First-principles data

Q: What does PBEsol give for HP-bismuth oxide (P31c) (biaxial ε_∥ = +0.8%, (0001) plane)?
A: The strain energy is 0.752 meV per atom and the average in-plane stress (σ_xx + σ_yy)/2 (tensile > 0) is 0.951 GPa.

Q: What does PET-OMat-S (machine-learned potential) give for NaSbSe₂ (R3̄m) (biaxial ε_∥ = +0.75%, (112̄0) plane)?
A: The strain energy is 0.637 meV per atom and the average in-plane stress (σ_xx + σ_yy)/2 (tensile > 0) is 0.501 GPa.

Q: What does r2SCAN+SOC give for M-yttrium tantalate (C2/c) (under uniaxial strain of +3% in the [100] direction)?
A: The strain energy is 5.535 meV per atom and the axial stress under uniaxial loading (tensile positive) is 4.186 GPa.

Q: What does PBEsol give for 27R-silicon carbide (R3m) (uniaxial ε_[0001] = +2%, ε_⊥ = 0)?
A: The strain energy is 6.825 meV per atom and the axial stress under uniaxial loading (tensile positive) is 10.42 GPa.

Q: What does PBEsol give for MgB₂GeN₄ (I4̄2m) (uniaxial ε_[100] = +2.4%, ε_⊥ = 0)?
A: The strain energy is 5.290 meV per atom and the axial stress under uniaxial loading (tensile positive) is 8.285 GPa.

Q: What does PET-MAD-S 1.6 (machine-learned potential) give for NaFeS₃ (R3̄) (biaxial ε_∥ = +1%, (0001) plane) (remark: doubtful: it relaxed to a cell whose proportions differ from the given one's by over 8%)?
A: The strain energy is 1.031 meV per atom and the average in-plane stress (σ_xx + σ_yy)/2 (tensile > 0) is 0.872 GPa.

Task: estimate the PET-MAD-S 1.6 (machine-learned potential) result for ordered Hg₀.₅Zn₀.₅Se₀.₇₅Te₀.₂₅ (Cm) (biaxial ε_∥ = +2.4%, (001) plane).
Answer: strain energy 6.182 meV per atom and average in-plane stress (σ_xx + σ_yy)/2 (tensile > 0) 1.518 GPa

Task: estimate the r2SCAN result for LiCa₂AgBr₆ (R3) (under uniaxial strain of +1.5% in the [11̄00] direction).
Answer: strain energy 0.477 meV per atom and axial stress under uniaxial loading (tensile positive) 0.353 GPa

Task: estimate the mBEEF result for BeZnTe₂ (R3m) (+2.4% (0001) biaxial strain, out-of-plane dimension fixed).
Answer: strain energy 13.47 meV per atom and average in-plane stress (σ_xx + σ_yy)/2 (tensile > 0) 2.485 GPa

Q: What does r2SCAN+rVV10 give for ScMoN₃ (Ama2) (biaxial ε_∥ = +3%, (100) plane)?
A: The strain energy is 12.86 meV per atom and the average in-plane stress (σ_xx + σ_yy)/2 (tensile > 0) is 4.770 GPa.

Task: estimate the SevenNet-l3i5 (machine-learned potential) result for CaTiF₆ (calcium hexafluorotitanate) (Fm3̄m) (under uniaxial strain of -1% in the [110] direction).
Answer: strain energy 0.198 meV per atom and axial stress under uniaxial loading (tensile positive) -0.350 GPa

Q: What does LDA give for ordered HgS₀.₅Te₀.₅ (P4̄m2) (biaxial ε_∥ = +3%, (001) plane)?
A: The strain energy is 6.503 meV per atom and the average in-plane stress (σ_xx + σ_yy)/2 (tensile > 0) is 1.148 GPa.